Computed values

According to G0W0 with the Wannier-Mott model (from r2SCAN), Na₄CaCd₃Zr₂O₁₀ (space group P1, #1) has a lowest direct exciton energy (G0W0+BSE) of 3.91 eV.
At the G0W0 with the Bethe-Salpeter equation (from r2SCAN) level, Mg₂ScNbO₆ (space group R3, #146) shows a lowest direct exciton energy (G0W0+BSE) of 5.00 eV and a calculated binding energy of the exciton associated with the optical gap of 1.21 eV.
According to G0W0 with the Bethe-Salpeter equation (from r2SCAN), tetragonal BaTiO₃ has a lowest direct exciton energy (G0W0+BSE) of 3.69 eV and a calculated binding energy of the exciton associated with the optical gap of 0.32 eV.
According to G0W0 with the Bethe-Salpeter equation (from r2SCAN), Al₄Nb₃O₁₃F (space group P3, #143) has a lowest direct exciton energy (G0W0+BSE) of 4.33 eV and a calculated binding energy of the exciton associated with the optical gap of 1.23 eV.
According to G0W0 with the Bethe-Salpeter equation (from r2SCAN), HgGaF₅ (space group C2/c, #15) has a lowest direct exciton energy (G0W0+BSE) of 4.97 eV and a calculated binding energy of the exciton associated with the optical gap of 1.14 eV.
According to G0W0 with the Bethe-Salpeter equation (from r2SCAN), MgBO2F (space group Pbca) has a lowest direct exciton energy (G0W0+BSE) of 10.09 eV and a calculated binding energy of the exciton associated with the optical gap of 0.95 eV.
According to G0W0 with the Bethe-Salpeter equation (from r2SCAN), LiScGeS₄ (space group Pnma, #62) has a lowest direct exciton energy (G0W0+BSE) of 2.75 eV and a calculated binding energy of the exciton associated with the optical gap of 0.29 eV.